First-principles data

With PBE, we obtain for Ti3NbCo8 [P-4m2, #115] (+2% [110] uniaxial strain) a calculated energy gap of 0.0 eV.
Calculations on GeSi2C3 [P3m1] with rev-vdW-DF2 yield a volume of 12 Å³/atom.
With optB88-vdW, we obtain for Ti3CoPd2Ge3 [Amm2, #38] a density of states within about 0.2 eV of the Fermi energy of 0.789 states/eV per atom.
Calculations on Al3P2As [I-4m2] with GFN1-xTB (tight binding) yield a volume of 21 Å³/atom.